DFT results

We ran SCAN on the (100) surface plane of rutile-type zirconia (9.8-Å-thick slab) and found that its calculated band gap is 4.38 eV. As measured, bulk ZrO2 (phase not stated) has a band gap of 5.8 eV.
When vanadium monoselenide (VSe) (No. 194) is calculated with PW91 (remark: not the ground state), the density of states within about 0.4 eV of the Fermi level is 1.040 states/eV per atom, the spin polarisation near the Fermi level is 41.93 % and the largest spin moment on one atom is 1.767 μB.
We ran PBE+D3(BJ) on ordered Hf0.5Ti0.5SnS4 (No. 1) and found that its density of states within about 0.4 eV of the Fermi level is 0.149 states/eV per atom.
When WCrSi4 (C2/m) is calculated with MACE-MPA-0 (machine-learned potential), the volume is 12.9 Å³/atom.
When zinc at the antimony position in rhombohedral antimony triiodide (No. 148) (site fraction 1/8) is calculated with r²SCAN+D3(BJ), the lattice constant a is 7.354 Å, the lattice constant c is 20.76 Å, the mean distance from the doped site to its 6 nearest neighbours is 2.855 Å and the change in volume per atom is -2.733 %.
We ran DFT (PBE) on the (001) surface plane of zinc metaphosphate (ZnP2O6) (No. 15) (7.1-Å-thick slab) and found that its ionization energy is 6.87 eV.
We ran DFT (PBE) on a neutral vacancy on the cobalt sublattice in CoNiSi4 (No. 123) (calculated in a cell of 24 atoms) and found that its density of states within about 0.4 eV of the Fermi level is 0.231 states/eV per atom.
When antimony at the zinc position in zinc silicate phase II (site fraction 1/8) is calculated with DFT (PBEsol) (remark: doubtful: the moment doesn't fit the electron count, so bands are partly filled on this k-mesh), the net spin moment of the cell is 0.778 μB and the largest spin moment on one atom is 0.101 μB.
When a nanosheet of BiSbTa2Se8 is calculated with rev-vdW-DF2, the energy of formation is -0.30 eV/atom.
When ordered CdS0.25Te0.75 (No. 6) is calculated with PET-OMAD-S (machine-learned potential), the volume is 31.6 Å³/atom.
We ran r2SCAN meta-GGA on a neutral vacancy on the chlorine sublattice (1-fold site) in KSn2Cl5 (No. 69) (32 atoms per supercell, pure elements as reference) (remark: doubtful: it includes the strain energy of another functional's geometry) and found that its defect formation energy is 2.86 eV.
We ran PET-MAD-S 1.6 (machine-learned potential) on In4Ga2As2PSb3 (No. 5) and found that its bulk modulus is 52 GPa.